Computed values

formula & space group & system & functional & calculated electronic band gap [eV] \\
\hline
tetragonal Ag$_{9}$Cu (110) surface & P4/m & 18.0 Å thin film & PBEsol & 0.0 \\
rhombohedral Rh$_{2}$Cu$_{2}$Zn$_{3}$ (0001) surface & R$\bar{3}$m & 18.1 Å thin film & HSE06 & 0.0 \\